Simulation summary

DFT (r2SCAN) run on glassy InGaZnO4, Ga atom (bonded to 4 O; to 5 O without the defect; 3.55 Å from the defect) at an O vacancy holding one H (charge -1; as H on metal; the missing O was bonded to 2 Ga and 1 Zn; nearest metals Zn at 1.6 Å, Ga at 1.8 Å, Ga at 1.9 Å, Zn at 3.2 Å and In at 3.3 Å) (remark: not checked against measurements; a learned potential made the glass; it may ionize in a larger cell; metals trap two of the electrons, and in HSE06 such forms are almost never as stable as charge +1; without the cell's charged background, about 0.2 eV higher per unit of positive charge; with the core hole its sign may differ) finished: initial-state Ga 1s core-level binding energy shift relative to the Ga average in the defect-free film = 0.51 eV, initial-state contribution to the Ga 1s binding energy shift, referenced to the same atom with no defect present = 0.11 eV